Simulation summary

- an isolated pair of neutral Si and Ru atoms, lowest electronic state found, positive if the Ru end is positive: scalar-relativistic r2SCAN dipole moment at a separation of 0.2 Å -0.81 D, dipole moment at a separation of 0.25 Å -1.93 D, dipole moment at a separation of 0.3 Å -2.83 D, dipole moment at a separation of 0.35 Å -3.61 D, dipole moment at a separation of 0.4 Å -1.79 D, dipole moment at a separation of 0.45 Å -1.73 D